Calculated properties

| Formula | Space group | Case | Method | Remark | Result | lab value |
|---|---|---|---|---|---|---|
| ScGeBiTe<sub>4</sub> | - | sheet | GGA-PBEsol | - | hole effective mass m<sub>h</sub>* harmonically averaged over directions 0.373 m₀ | - |
| C4H3OsO4P | Cc | - | rVV10 | doubtful | hole effective mass m<sub>h</sub>* harmonically averaged over directions 5.693 m₀ | - |
| Pb<sub>4</sub>HgS<sub>5</sub> | R-3m | - | r2SCAN meta-GGA | - | hole effective mass m<sub>h</sub>* harmonically averaged over directions 0.360 m₀ | - |
| C<sub>12</sub>H<sub>14</sub>N<sub>4</sub>O<sub>6</sub>Cd | P-1 | - | PBEsol+D3 | doubtful | hole effective mass m<sub>h</sub>* harmonically averaged over directions 2.951 m₀ | - |
| Al<sub>2</sub>Te<sub>3</sub> | I4<sub>1</sub>md | - | GGA-PBEsol | - | hole effective mass m<sub>h</sub>* harmonically averaged over directions 0.371 m₀; Hill-averaged shear modulus G<sub>H</sub> 10.43 GPa; VRH-averaged elastic modulus E 26.33 GPa; elastic constant C<sub>11</sub> 49.81 GPa; elastic constant C<sub>12</sub> 11.19 GPa | - |
| gahnite (Al<sub>2</sub>ZnO<sub>4</sub>) | - | +3% [001]/[110] shear strain | GLLB-SC | doubtful | hole effective mass m<sub>h</sub>* harmonically averaged over directions 1.033 m₀ | - |
| PtPd<sub>2</sub>Y<sub>3</sub>Li<sub>3</sub>Si<sub>3</sub> | Imm2 | - | GAM | doubtful: the gap is so narrow that the bands may be inverted | hole effective mass m<sub>h</sub>* harmonically averaged over directions 0.239 m₀ | - |
| TaRbP<sub>2</sub>O<sub>8</sub> | C2/m | under uniaxial strain of +0.5% in the [001] direction | AM05 | doubtful | hole effective mass m<sub>h</sub>* harmonically averaged over directions 3.576 m₀ | - |
| MgSiN<sub>2</sub> | Cm | keeping the MgGeN<sub>2</sub> lattice | TPSS | doubtful | hole effective mass m<sub>h</sub>* harmonically averaged over directions 1.437 m₀ | - |
| BaLi4Bi2 | R-3m | - | SCAN+rVV10 | - | hole effective mass m<sub>h</sub>* harmonically averaged over directions 0.231 m₀ | - |
| Cd<sub>6</sub>S<sub>2</sub>Se<sub>3</sub>Te | Pm | under uniaxial strain of +0.8% in the [001] direction | r2SCAN meta-GGA | - | hole effective mass m<sub>h</sub>* harmonically averaged over directions 0.304 m₀; ΔE vs. the undeformed cell 0.253 meV/atom; uniaxial normal stress (compression negative) 0.490 GPa | - |
| zinc-blende CdS | - | - | r2SCAN+D4 | - | hole effective mass m<sub>h</sub>* harmonically averaged over directions 0.352 m₀ | CdS (wurtzite, P63mc): hole mass = 0.8 m_e |
| CaNaSbCl<sub>6</sub> | P312 | - | MS2 | doubtful | hole effective mass m<sub>h</sub>* harmonically averaged over directions 1.927 m₀ | - |
| Mg3CdZn2S6 | Cm | - | GGA-PBEsol | - | hole effective mass m<sub>h</sub>* harmonically averaged over directions 0.620 m₀ | - |
| Pb<sub>3</sub>Cd<sub>3</sub>Se<sub>2</sub>Te<sub>4</sub> | Cm | - | r2SCAN meta-GGA | - | hole effective mass m<sub>h</sub>* harmonically averaged over directions 0.801 m₀ | - |
| α-quartz SiO<sub>2</sub> | - | +1.5% [0001]/[11-20] shear strain | GLLB-SC | doubtful | hole effective mass m<sub>h</sub>* harmonically averaged over directions 3.943 m₀ | - |